First-principles data

crystal	space group	system	theory	remark	lattice thermal conductivity (LTC) at T = 200 K [W m⁻¹ K⁻¹]	lattice thermal conductivity (LTC) at T = 400 K [W m⁻¹ K⁻¹]	lattice thermal conductivity (LTC) at T = 600 K [W m⁻¹ K⁻¹]
4H-SiC	P63mc	Bi on C's site, 4H polytype, hexagonal (h) C site, charge +1, no free-carrier scattering, 1e20 defects/cm³, averaged over directions	PBEsol (partly with r²SCAN force constants) + T-matrix and Boltzmann transport	the same calculation in r2SCAN missed its lab check on dopants that give free carriers; the defect's scattering is probably a little low; from a small supercell, whose images affect the defect strongly	149	96.9	73.7